Simulation summary

With HSE06 on r²SCAN geometries, we obtain for the 28 Ga atoms in amorphous In-Ga-Zn oxide (In:Ga:Zn = 2:2:1) (defect-free, quenched sample 4) (remark: such values missed their lab check; a learned potential made the glass) a mean size of the quadrupole coupling C_Q of ⁷¹Ga (over all) of 17.0 MHz, a mean size of the quadrupole coupling C_Q of ⁷¹Ga (over the 21 bonded to 4 O) of 17.6 MHz and a mean size of the quadrupole coupling C_Q of ⁷¹Ga (over the 7 bonded to 5 O) of 15.4 MHz. Calculations on the 24 Ga atoms in amorphous InGaZnO4 (cooled at 270 K/ps) (defect-free, quenched sample 3) with r²SCAN with semicore states (remark: such values missed their lab check; a learned potential made the glass) yield a mean size of the quadrupole coupling C_Q of ⁷¹Ga (over all) of 17.9 MHz, a mean size of the quadrupole coupling C_Q of ⁷¹Ga (over the 18 bonded to 4 O) of 18.1 MHz and a mean size of the quadrupole coupling C_Q of ⁷¹Ga (over the 6 bonded to 5 O) of 17.4 MHz. With LAK on r²SCAN geometries, we obtain for the 12 Ga atoms in non-crystalline In–Ga–Zn oxide with [In]:[Ga]:[Zn] = 3:1:2 (no defects, quench #7) (remark: such values missed their lab check; a learned potential made the glass) a mean size of the quadrupole coupling C_Q of ⁷¹Ga (over all) of 14.9 MHz, a mean size of the quadrupole coupling C_Q of ⁷¹Ga (over the 9 bonded to 4 O) of 14.4 MHz and a mean size of the quadrupole coupling C_Q of ⁷¹Ga (over the 3 bonded to 5 O) of 16.1 MHz. Calculations on the 18 Ga atoms in non-crystalline In–Ga–Zn oxide with [In]:[Ga]:[Zn] = 2:1:1 (no defects, quench #2) with r2SCAN meta-GGA (remark: such values missed their lab check; a learned potential made the glass) yield a mean size of the quadrupole coupling C_Q of ⁷¹Ga (over all) of 15.7 MHz, a mean size of the quadrupole coupling C_Q of ⁷¹Ga (over the 12 bonded to 4 O) of 17.1 MHz and a mean size of the quadrupole coupling C_Q of ⁷¹Ga (over the 6 bonded to 5 O) of 13.0 MHz. Calculations on the 36 Ga atoms in non-crystalline Ga-Zn oxide of metal composition Ga:Zn = 1:1 (no defects, quench #1) with r²SCAN with semicore states (remark: such values missed their lab check; a learned potential made the glass) yield a mean size of the quadrupole coupling C_Q of ⁷¹Ga (over all) of 17.3 MHz, a mean size of the quadrupole coupling C_Q of ⁷¹Ga (over the 30 bonded to 4 O) of 17.4 MHz and a mean size of the quadrupole coupling C_Q of ⁷¹Ga (over the 6 bonded to 5 O) of 16.5 MHz. Calculations on the 72 Ga atoms in amorphous Ga2O3 (defect-free, quenched sample 2) with LAK on r²SCAN geometries (remark: such values missed their lab check; a learned potential made the glass) yield a mean size of the quadrupole coupling C_Q of ⁷¹Ga (over all) of 16.2 MHz, a mean size of the quadrupole coupling C_Q of ⁷¹Ga (over the 32 bonded to 4 O) of 18.1 MHz, a mean size of the quadrupole coupling C_Q of ⁷¹Ga (over the 35 bonded to 5 O) of 14.7 MHz and a mean size of the quadrupole coupling C_Q of ⁷¹Ga (over the 5 bonded to 6 O) of 14.1 MHz. With LAK on r²SCAN geometries, we obtain for the 8 Ga atoms in non-crystalline In–Ga–Zn oxide with [In]:[Ga]:[Zn] = 5:1:3 (no defects, quench #1) (remark: such values missed their lab check; a learned potential made the glass) a mean size of the quadrupole coupling C_Q of ⁷¹Ga (over all) of 16.8 MHz. With r²SCAN with semicore states, we obtain for the 12 Ga atoms in amorphous In-Ga-Zn oxide (In:Ga:Zn = 1:1:4) (defect-free, quenched sample 3) (remark: such values missed their lab check; a learned potential made the glass) a mean size of the quadrupole coupling C_Q of ⁷¹Ga (over all) of 15.2 MHz and a mean size of the quadrupole coupling C_Q of ⁷¹Ga (over the 10 bonded to 4 O) of 14.1 MHz. With r2SCAN meta-GGA, we obtain for the 24 Ga atoms in amorphous Ga-Zn oxide (Ga:Zn = 1:2) (defect-free, quenched sample 1) (remark: such values missed their lab check; a learned potential made the glass) a mean size of the quadrupole coupling C_Q of ⁷¹Ga (over all) of 14.7 MHz, a mean size of the quadrupole coupling C_Q of ⁷¹Ga (over the 21 bonded to 4 O) of 14.7 MHz and a mean size of the quadrupole coupling C_Q of ⁷¹Ga (over the 3 bonded to 5 O) of 14.9 MHz. Calculations on amorphous In-Ga oxide (In:Ga = 3:1) (defect-free) with r2SCAN meta-GGA (remark: such values missed their lab check; a learned potential made the glass) yield a mean size of the quadrupole coupling C_Q of ⁷¹Ga (highest of 4 quenched samples) of 17.5 MHz and a scatter (1σ) of the mean size of the quadrupole coupling C_Q of ⁷¹Ga (over 4 quenched samples) of 1.1 MHz. With r²SCAN with semicore states, we obtain for the 16 Ga atoms in amorphous In-Ga-Zn oxide (In:Ga:Zn = 4:2:3) (defect-free, quenched sample 1) (remark: such values missed their lab check; a learned potential made the glass) a mean size of the quadrupole coupling C_Q of ⁷¹Ga (over all) of 15.1 MHz, a mean size of the quadrupole coupling C_Q of ⁷¹Ga (over the 9 bonded to 4 O) of 14.9 MHz and a mean size of the quadrupole coupling C_Q of ⁷¹Ga (over the 7 bonded to 5 O) of 15.4 MHz. Calculations on the 18 Ga atoms in amorphous In-Ga-Zn oxide (In:Ga:Zn = 1:1:2) (defect-free, quenched sample 1) with r²SCAN with semicore states (remark: such values missed their lab check; a learned potential made the glass) yield a mean size of the quadrupole coupling C_Q of ⁷¹Ga (over all) of 18.0 MHz, a mean size of the quadrupole coupling C_Q of ⁷¹Ga (over the 15 bonded to 4 O) of 17.8 MHz and a mean size of the quadrupole coupling C_Q of ⁷¹Ga (over the 3 bonded to 5 O) of 19.3 MHz.